Simulation summary

SrZn2As2 (space group No. 164), temperature: 300, grain: 50 / DFT (r2SCAN) / ratio of polycrystalline to single-crystal lattice thermal conductivity for 50 nm grains at 300 K in r2SCAN 55 %